Calculated properties

compound, symmetry, functional, ΔE_mix vs. P3221 SiO2 and P3221 SnO2 [meV atom⁻¹]
SnSi2O6, "C2, monoclinic", DFT (PBEsol), 10.98